{"compound": "FeMn₂NiPd₇Pt", "space_group": "Cm", "method": "PET-OMat-S (machine-learned potential)", "polycrystalline shear wave velocity [km/s]": 2.385, "Debye temperature (elastic) [K]": 325.4}
{"compound": "Al₂NbTi", "space_group": "P4/mmm", "system": "neutral Nb vacancy, 32 atoms per supercell", "method": "hybrid DFT (HSE06)", "N(E) within ~0.4 eV of E_F [states/eV per atom]": 0.468}
{"compound": "HfZrV4", "space_group": "F-43m", "system": "neutral Hf vacancy, 24-atom cell", "method": "hybrid DFT (HSE06)", "N(E) within ~0.4 eV of E_F [states/eV per atom]": 0.930}
{"compound": "Ga₂Se₂SrTe₂", "space_group": "Cccm", "system": "neutral Ga vacancy, 28 atoms per supercell", "method": "DFT (PBEsol)", "average outward displacement of the defect's nearest neighbors [Å]": -0.167, "maximum host-atom displacement Δr_max [Å]": 0.642}
{"compound": "Be₂Cl₃I", "space_group": "Cm", "system": "Cu replacing Be, site fraction 1/12", "method": "HSE06+D3(BJ)", "computed widest band gap in the vicinity of the Fermi level [eV]": 4.472, "computed energy gap between occupied and unoccupied states [eV]": 1.763, "total spin magnetic moment of the cell [μB]": 1, "largest local magnetic moment (spin contribution) [μB]": 0.597}
{"compound": "Al₃Cr₂", "space_group": "P4₁32", "system": "(001) slab, film thickness 12.9 Å", "method": "DFT (r2SCAN)", "remark": "doubtful: the cells may be in different spin or electronic states, so their differences needn't come from the stated change", "surface energy [J m⁻²]": 0.9}
{"compound": "CuZn3Ga", "space_group": "Cmcm", "system": "(100) surface, 4.3 Å film", "method": "hybrid DFT (HSE06)", "N(E) within ~0.2 eV of E_F [states/eV per atom]": 0.336}
{"compound": "Al₆Co₅Cu", "space_group": "Cmmm", "system": "Mn replacing Co (site 3 of 3), x_Mn = 10%", "method": "DFT (PBEsol)", "unit-cell edge length a [Å]": 4.023, "b lattice parameter [Å]": 12.07, "lattice parameter c [Å]": 5.715, "mean distance between the dopant and its 8 nearest neighbours [Å]": 2.469, "per-atom volume change ΔV/V_0 [%]": 0.377}
{"compound": "Pb₈Se₃Te₅", "space_group": "Pmm2", "system": "neutral Te vacancy (site 2 of 3), vs. pure elements, 32 atoms/cell", "method": "hybrid DFT (HSE06)", "formation energy E_f [eV]": 2.2}
{"compound": "PbSnTe2", "space_group": "Amm2", "system": "sheet, 2 layers", "method": "HSE06@PBE", "computed E_g [eV]": 0.9}
{"compound": "Al₂AsInN₂", "space_group": "Cm", "system": "neutral N on the As site (next to 3 Al and 1 In), vs. pure elements, 36 atoms/cell", "method": "vdW-DF2", "remark": "doubtful: it includes the strain energy of another functional's geometry", "formation energy E_f [eV]": -3.4}
{"compound": "Al₃As₆BGa₂", "space_group": "Pm", "system": "neutral Ga vacancy (site 1 of 2), vs. pure elements, 24 atoms/cell", "method": "DFT (PBEsol)", "remark": "doubtful: the cell, or its vacuum, may be too small for this result", "formation energy E_f [eV]": 2.3}
{"compound": "Mo₂NbSe₈Ti", "space_group": "Pmm2", "system": "neutral Ti on the Mo site (site 2 of 2), 24 atoms per supercell", "method": "rVV10", "N(E) within ~0.4 eV of E_F [states/eV per atom]": 0.654}
{"compound": "Al₄As₃Sb", "space_group": "I2₁2₁2₁", "system": "neutral H interstitial, 32 atoms per supercell", "method": "BEEF-vdW", "computed energy gap between occupied and unoccupied states [eV]": 0.000}
{"compound": "CuO", "space_group": "Fm-3m", "method": "r2SCAN+D3(BJ)", "computed E_g [eV]": 0.0}
{"compound": "Co₂MoNi", "space_group": "I4/mmm", "system": "neutral Mo on the Ni site, vs. pure elements, 32 atoms/cell", "method": "SevenNet-0 (machine-learned potential)", "remark": "doubtful: the cells may differ in a second way, such as a distortion that only some of them made, so their differences needn't come from the stated change", "formation energy E_f [eV]": 0.6}
{"compound": "AlInSe₃", "space_group": "R3m", "system": "two-dimensional structure, 1L nanosheet", "method": "rVV10", "cleaving energy [J m⁻²]": 0.4}
{"compound": "CaBe2Ge2-type Pd₂Sb₂Sr", "system": "(100) slab, film thickness 9.3 Å", "method": "MS-B86bl", "work function Φ [eV]": 3.8}
{"compound": "Cu₂La₄O", "space_group": "I4/mmm", "system": "(100) slab, film thickness 9.8 Å", "method": "hybrid DFT (HSE06)", "remark": "doubtful: it includes the strain energy of another functional's geometry", "surface energy [J m⁻²]": 0.9}
{"compound": "Li₂RaS₄Si", "space_group": "I-42m", "system": "(100) slab, film thickness 16.5 Å", "method": "hybrid DFT (HSE06)", "ionization energy [eV]": 6.5}
{"compound": "full-Heusler HfNi₂Sn", "system": "Ta replacing Hf, site fraction 1/8", "method": "HSE12", "N(E) within ~0.4 eV of E_F [states/eV per atom]": 0.254}
{"compound": "HfZr2C3", "space_group": "I4/mmm", "system": "P substituting for C (next to 4 Hf and 2 Zr), 1 in 15", "method": "DFT (r2SCAN)", "unit-cell edge length a [Å]": 3.344, "lattice parameter c [Å]": 14.19, "mean distance between the dopant and its 6 nearest neighbours [Å]": 2.488, "per-atom volume change ΔV/V_0 [%]": 2.708}
{"compound": "Cu₂GaZr", "space_group": "Fm-3m", "system": "Al replacing Ga, site fraction 1/8", "method": "DFT (PBEsol)", "N(E) within ~0.4 eV of E_F [states/eV per atom]": 0.301}
{"compound": "HfInPtRh", "space_group": "I-4m2", "system": "(100) slab, film thickness 4.2 Å", "method": "hybrid DFT (HSE06)", "computed E_g [eV]": 0.0}